Simulation summary

With PBEsol, we obtain for a neutral I vacancy in TlMnAsI6 (space group P312) (27-atom cell, from the pure elements) a formation energy E_f of 1.82 eV. Calculations on a neutral vacant Ca site in trigonal Zn2CaSrSi2 (space group P-3m1) (pure-element reservoirs, 24-atom supercell) with r2SCAN+SOC yield a formation energy E_f of 3.57 eV.